Computed values

Compound & Space group & Case & Theory & Remark & CH$_{3}$ adsorption energy (r2SCAN) [eV] \\
\hline
millerite (NiS) & R3m & (10-10) surface, slab: large & r²SCAN & - & 0.06 \\
Dy2Pt6Ga & C2/m & (001) surface & r²SCAN & - & 1.14 \\
ReAu5Bi3Sb3As6 & P-3 & - & r²SCAN & +0.67 eV on another face & 0.20 \\